DFT results

compound	system	theory	remark	result
an O vacancy in amorphous In-Ga-Zn oxide (In:Ga:Zn = 1:4:1)	174-atom sample no. 8, Fermi level at the conduction band minimum, against ½O2	HISS	a learned potential made the glass; not checked against measurements	ΔEf(min) + ΔEm(long-range) for charge state +2 5.42 eV
α-quartz SiO2(0001) with 9.7 geminal silanols per nm²	etch step (*O)2SiF2 + HBr(g) → (*O)SiBrF2 + *OH (HBr breaking the Si-O back bond), 1.44 nm² cell	r2SCAN+rVV10	so low a frequency is only rough	lower limit for the imaginary reaction-coordinate frequency of the activated complex 48 cm-1